Computed values

1. tetragonal WSi2 (I4/mmm), (001) surface, 15.7 Å film: DFT-PBEsol surface energy γ 2.81 J/m^2
2. Na2Se3 (Cmc21), (110) surface, 17.3 Å film: DFT-PBEsol surface energy γ 0.22 J/m^2
3. LiAsSe2 (C2/m, No. 12), (110) surface plane, 5.4 Å film: optB86b-vdW (remark: doubtful: it includes the strain energy of another functional's geometry) surface energy γ 0.29 J/m^2
4. B1 AlN, (001) surface plane, 10.1 Å film: PBE+D4 (remark: doubtful: it includes the strain energy of another functional's geometry) surface energy γ 2.00 J/m^2
5. HfWC (P3m1, No. 156), (11-20) surface plane, 4.6 Å film: SevenNet-l3i5 (machine-learned potential) surface energy γ 3.01 J/m^2
6. scheelite-type ZrSiO4, (001) surface plane, 10.5 Å film: r2SCAN+rVV10 surface energy γ 1.39 J/m^2
7. 3C-GaP, (110) surface plane, 13.5 Å film: DFT-PBEsol surface energy γ 0.89 J/m^2 [experimental value: surface energy 1.5 J/m² (single crystal, (110) face, indentation bend fracture)]
8. Cd2V2O7 (C2/m, No. 12), (110) surface plane, 5.4 Å film: PET-OMat-S (machine-learned potential) surface energy γ 0.38 J/m^2
9. MgZnO2 (P3m1), (11-20) surface, 6.6 Å film: DFT-PBE surface energy γ 1.09 J/m^2
10. Ag (R-3m, No. 166), (11-20) surface plane, 7.1 Å film: SCC-DFTB (tight binding) surface energy γ 1.27 J/m^2 [experimental value: Ag (Fm-3m): mean surface energy 1.14 J/m² (crystal-vapor)]
11. ordered Zr0.5Ti0.5O2 (C2/m, No. 12), (100) surface plane, 10.3 Å film: rigid-ion Morse (force field) surface energy γ 1.63 J/m^2
12. β-cristobalite SiO2 (I-42d, No. 122), (110) surface plane, 8.8 Å film: RPBE+D3 (remark: doubtful: it includes the strain energy of another functional's geometry) surface energy γ 1.88 J/m^2 [experimental value: SiO2 (phase not stated): mean surface energy 0.307 J/m² (silica)]